r²SCAN+rVV10 on rescaled rev-vdW-DF2 geometries run on substitutional Ge at the Al site 4.2 Å below the Al/Ni-terminated NiAl(110) surface (remark: the same calculation in rev-vdW-DF2 missed its lab check on pure metals) finished: formation energy of substitutional Ge on the Al site (referenced to the elemental solids) = 1.10 eV
optB88-vdW//rev-vdW-DF2 run on an adlayer of atomic N on Si-terminated NiSi2(111), 1.15 nm² cell (remark: not checked against measurements) finished: mean formation energy per adsorbate at 0.9 per nm², against N2(g) = 0.42 eV